Calculated properties

Crystal  Space group  System  Method  Remark  Zr 3d core-level binding energy shift from the defect-free crystal [eV]
monoclinic ZrO2  P2_1/c, No. 14  Hf incorporated on the Zr sublattice (HfZr), charge 0, atom: Zr with 7 O at 2.05 to 2.28 Å, 3.9 Å from the defect  PBEsol ΔSCF on r2SCAN geometries  such values missed their lab check, which had only other elements  -0.01